CeSr$_2$O$_4$(010) in Pbam, #55, 15.4 Å slab by r2SCAN => electron affinity χ 1.79 eV
SnAg$_2$Se$_2$Te in Cm, #8, Te-site As, 1 out of 6 by r2SCAN => length of lattice vector a 7.556 Å, cell parameter along the b axis 12.85 Å, c lattice constant 7.232 Å, average distance from the dopant site to its 4 nearest neighbors 2.595 Å, change in average atomic volume -1.708 %
Al$_2$CuPt$_3$(110) in P4/mmm, #123, 8.0 Å slab by PBEsol => surface energy per unit area 1.79 J/m^2
ordered Hf$_{0.4}$Zr$_{0.6}$Se$_{1.4}$Te$_{0.6}$ in Cm, #8 by r2SCAN+D3(BJ) => length of lattice vector a 23.60 Å, cell parameter along the b axis 3.837 Å, c lattice constant 9.269 Å, mass per unit volume 6.368 g/cc, average nearest-neighbour interatomic distance 2.711 Å, angle between the a and c axes of the conventional cell 103.3 deg
TlCdSbBr6 in P312, neutral Br vacancy, 27-atom cell by r2SCAN => average displacement of first-nearest-neighbor atoms away from the defect site 0.074 Å, maximum atomic displacement in the host lattice 0.502 Å
Ga$_9$Pt$_2$Ca$_3$ in C2/m, #12, neutral missing Ca atom (12-fold site), 28-atom supercell, elemental reference states by PBEsol => E$_{form}$ 2.34 eV
SnZrSr$_2$O$_6$ in P2$_1$/c, #14 by HSE06 => computed largest energy gap near the Fermi level 5.930 eV, computed HOMO-LUMO gap 5.930 eV
Ge5Si3C2 in Imm2, (100) surface, 5.4 Å film by LDA (remark: doubtful: the cells may differ in a second way, such as a distortion that only some of them made, so their differences needn't come from the stated change) => WF 4.75 eV
RhNi in I41/amd, neutral Rh vacancy, 36-atom cell, Rh-rich by r2SCAN+SOC (remark: doubtful: it includes the strain energy of another functional's geometry) => E$_{form}$ 1.85 eV
Nb2Pd9Zn in P4/mmm, neutral Pd vacancy (site 2 of 4), 24-atom cell by r2SCAN => average displacement of first-nearest-neighbor atoms away from the defect site -0.031 Å, maximum atomic displacement in the host lattice 0.060 Å
GaHg$_2$CsTe$_4$ in I222, #23 by r2SCAN+D4+SOC (remark: doubtful: it includes the strain energy of another functional's geometry) => formation energy from the elements -0.52 eV per atom
Nb$_5$Ta$_4$(100) in I4/mmm, #139, 19.7 Å slab by HSE06 => computed bandgap energy 0.00 eV
Cu$_2$LaP$_2$ in I4/mmm, #139 by r2SCAN => length of lattice vector a 3.900 Å, c lattice constant 11.22 Å, mass per unit volume 6.384 g/cc, average nearest-neighbour interatomic distance 2.508 Å, minimum distance between any two atoms 2.352 Å
MoNiCu2 in P4mm, (110) surface, 5.5 Å film by r2SCAN => average nearest-neighbour interatomic distance 2.471 Å, slab thickness d between the centres of the outermost atoms 3.586 Å, minimum distance between any two atoms 2.436 Å
Ga$_9$Zn$_3$Sr in C2/m, #12 by HSE06 => density of states N(E) averaged over approximately E$_F$ ± 0.4 eV 0.306 states/eV per atom
Sn$_2$AuPd$_8$ in P-1, #2, Sn-site In, 1 out of 6 by PBEsol => density of states N(E) averaged over approximately E$_F$ ± 0.4 eV 0.527 states/eV per atom
Sn$_7$Rh$_5$ in I4mm, #107, neutral missing Rh atom (10-fold site), 36 atoms per supercell by HSE06 => density of states N(E) averaged over approximately E$_F$ ± 0.4 eV 0.313 states/eV per atom
Sr$_2$SbBr in R-3m, #166, neutral missing Br atom, 28-atom supercell, elemental reference states by r2SCAN (remark: doubtful) => E$_{form}$ 4.35 eV
Ag2Cd2Ga2TeSe5 in P1 by LDA (remark: doubtful: it includes the strain energy of another functional's geometry) => formation energy referenced to the Cc phases of AgCdGaTe$_3$ and AgCdGaSe$_3$ 0.112 meV per atom
Pt$_2$La$_3$Ca in Pmc2$_1$, #26, neutral La antisite on the Ca site, 24 atoms per supercell by PBEsol => density of states N(E) averaged over approximately E$_F$ ± 0.4 eV 0.976 states/eV per atom
ordered ZnSe$_{0.75}$Te$_{0.25}$ in Pmm2, #25, Te-site Cl, 1 out of 4 by r2SCAN+D4 => energy of substitution 0.36 eV
YTaAl in P4/nmm, (100) surface, 10.1 Å film by HSE06 => WF 3.51 eV
mullite-type Al$_4$Bi$_2$O$_9$ by HSEsol => computed largest energy gap near the Fermi level 4.050 eV, computed HOMO-LUMO gap 4.050 eV
NbO$_2$I, 2D sheet by MGGAC => electron affinity χ 4.82 eV